Calculated properties

crystal, space group, functional, shear modulus [GPa], Young's modulus [GPa]
CsCl-type ZnMn, -, DFT-r2SCAN, 38, 100
Al5Co6Mn, Cmmm, DFT-r2SCAN, 114, 283
Zr2Ge, I4/mcm, DFT-r2SCAN, 89, 217
ZnNbTi2, I4/mmm, DFT-r2SCAN, 52, 136
BaLa8CoSi6O26, P3, DFT-r2SCAN, 47, 124
InSb2Se3, P-3m1, r²SCAN+rVV10, 11, 30
titanite-type AlCaSiO4F, -, DFT-r2SCAN, 83, 207
MgCdZn2Te4, I-42m, DFT-r2SCAN, 18, 48
NiSi2, Fm-3m, DFT-r2SCAN, 58, 156
Zn3K2F8, C2/m, DFT-r2SCAN, 15, 42
3R-GaAgO2, -, DFT-r2SCAN, 49, 133
CaTiF6, Fm-3m, DFT-r2SCAN, 25.8, 68.2